[r2SCAN] bismuth orthoniobate (BiNbO4) (space group Cmc21, no. 36), -2% uniaxial strain along [010]: hole effective mass m_h* harmonically averaged over directions = 1.485 mₑ, total energy per atom referenced to zero strain = 2.388 meV atom⁻¹, stress along the uniaxial loading direction (positive for tension) = -2.462 GPa
[MS2] Ga2Se2Te (space group I41md), +1% biaxial strain in the (100) plane, other dimensions held: hole effective mass m_h* harmonically averaged over directions = 0.508 mₑ, total energy per atom referenced to zero strain = 0.879 meV atom⁻¹, mean biaxial stress (tension positive) = 0.579 GPa
[PBEsol] SrGa2AsPO7 (space group R3, no. 146) (remark: doubtful): hole effective mass m_h* harmonically averaged over directions = 7.658 mₑ
[rev-vdW-DF2] Hf2SnSe6 (space group C2/m, no. 12) (remark: doubtful: the gap is so narrow that the bands may be inverted): hole effective mass m_h* harmonically averaged over directions = 0.306 mₑ
[r2SCAN] orthorhombic tritantalum pentanitride, -1.5% uniaxial strain along [100] (remark: doubtful): hole effective mass m_h* harmonically averaged over directions = 0.540 mₑ
[r2SCAN+rVV10] C16H8O3 (space group P212121, no. 19) (remark: doubtful): hole effective mass m_h* harmonically averaged over directions = 5.424 mₑ
[mBJ] Nb2SbO7F (space group Cmmm, no. 65), +3% biaxial strain in the (001) plane, other dimensions held (remark: doubtful): hole effective mass m_h* harmonically averaged over directions = 3.064 mₑ
[rVV10] C3H20N4Se10 (space group Fmm2, no. 42) (remark: doubtful): hole effective mass m_h* harmonically averaged over directions = 2.605 mₑ
[r2SCAN+rVV10] C16H4Cl4N4 (space group P-1, no. 2), +1% biaxial strain in the (001) plane, other dimensions held: hole effective mass m_h* harmonically averaged over directions = 1.315 mₑ, total energy per atom referenced to zero strain = 0.305 meV atom⁻¹, mean biaxial stress (tension positive) = 0.378 GPa
[LDA] Mg2ZnO3 (space group I4/mmm), +1% biaxial strain in the (100) plane, other dimensions held (remark: doubtful): hole effective mass m_h* harmonically averaged over directions = 0.811 mₑ
[MGGAC] C7H7NO2S4 (space group P21/c), at 2 GPa (remark: doubtful): hole effective mass m_h* harmonically averaged over directions = 4.535 mₑ
[LDA] H4PbNCl3 (space group R3): hole effective mass m_h* harmonically averaged over directions = 0.423 mₑ
[r2SCAN] ScInAlN3 (space group P3m1, no. 156), +2.4% uniaxial strain along [0001]: hole effective mass m_h* harmonically averaged over directions = 0.547 mₑ, total energy per atom referenced to zero strain = 3.810 meV atom⁻¹, stress along the uniaxial loading direction (positive for tension) = 4.136 GPa
[PBEsol] KRhGeS4 (space group Imma, no. 74) (remark: doubtful): hole effective mass m_h* harmonically averaged over directions = 1.577 mₑ
[PBEsol] Zn4STe3 (space group P-43m): hole effective mass m_h* harmonically averaged over directions = 0.202 mₑ
[r2SCAN+D3(BJ)] C4H4O2 (space group P21, no. 4), at 1 GPa (remark: doubtful: two programs disagree under rVV10): hole effective mass m_h* harmonically averaged over directions = 2.888 mₑ